{"formula": "monoclinic K2PdS3", "sg": "C2/m", "xc": "r2SCAN", "atomic volume [A^3/atom]": 23.5}
{"formula": "tetragonal LaZn5P", "sg": "P4/mmm", "xc": "r²SCAN+SOC", "atomic volume [A^3/atom]": 20.0}